Compound, Space group, Case, Method, Work function [eV]
Nb3Cu (001), P4/nmm, -, r2SCAN, 4.6
SnSb3, R-3m, (10-11) surface, r²SCAN+rVV10, 4.3
YCo9Si2 (110), I4_1/amd, -, r2SCAN, 4.1
LaMg3Ga2 (11-21), P6/mmm, -, r2SCAN, 3.4
ScTi2N2, C2/m, (010) surface, r2SCAN, 3.1
MgNiP (100), Pnma, spin-restricted, r2SCAN, 2.9
Zr2Co2Pb (111), P4/mbm, -, r2SCAN, 3.8
Sc2MgO (10-14), R-3m, -, r2SCAN, 3.3
EuRuB4 (211), Pbam, -, r2SCAN, 3.6
full-Heusler Co2MnAl (110), -, -, r2SCAN, 4.7
AuTl8 (100), I4/mmm, -, r2SCAN, 3.5
MoBe (150), Cmcm, -, r2SCAN, 4.6
kappa-Zr9Mo4Co (10-12), -, spin-restricted, r2SCAN, 3.7
RhSbAs (100), P2_1/c, -, r²SCAN+rVV10, 5.0
Ca3Au2Bi2 (061), Cmmm, -, PBEsol, 3.5
Dy2BC (40-3), C2/m, -, r2SCAN, 3.1